DFT results

With r²SCAN shifted to the HSE06 gap, we obtain for Rb2RhO4 (#12) a refractive index n for 589 nm light polarised at 10° to the c axis of 2.04, a n(589 nm) at 13° from the b axis of 2.17 and a refractive index for 589 nm light polarised at an angle of 35° to the a-axis of 2.19. Calculations on PdCrPaO6 (#163) with r²SCAN shifted to the HSE06 gap yield a n_o(589 nm) of 3.18 and a real part of the refractive index for E ∥ c at 589 nm of 2.98. With r²SCAN shifted to the HSE06 gap, we obtain for K4BiNp3O12 (#12) a refractive index n for 589 nm light polarised at 3° to the c axis of 2.21, a refractive index n_b at 589 nm of 2.27 and a principal refractive index at 589 nm (axis close to the bc-plane normal) of 2.28. Calculations on Ba2PuO3 (Cmc21) with r²SCAN shifted to the HSE06 gap yield an index of refraction for a-polarized light (589 nm) of 2.49, a refractive index n_b at 589 nm of 2.39 and a real part of the refractive index for E ∥ c at 589 nm of 2.15. Calculations on CsGeAt3 (#160) with r²SCAN+rVV10 shifted to the HSE06 gap yield a n_o(589 nm) of 3.56 and a real part of the refractive index for E ∥ c at 589 nm of 2.94. With r²SCAN+rVV10 shifted to the HSE06 gap, we obtain for C6H11N9O10 (#4) a principal refractive index at 589 nm (axis close to the bc-plane normal) of 1.72, a refractive index n_b at 589 nm of 1.74 and a refractive index n for 589 nm light polarised at 3° to the c axis of 1.82. With r²SCAN shifted to the HSE06 gap, we obtain for NaBeH3 (P21/c) a refractive index n for 589 nm light polarised at 35° to the c axis of 1.62, a refractive index for 589 nm light polarised at an angle of 12° to the a-axis of 1.64 and a refractive index n_b at 589 nm of 1.67. Calculations on Cr4OF11 (C2) with r²SCAN+U shifted to the HSE06 gap yield a refractive index n for 589 nm light polarised at 50° to the c axis of 1.67, a refractive index n_b at 589 nm of 1.68 and a refractive index for 589 nm light polarised at an angle of 33° to the a-axis of 2.15.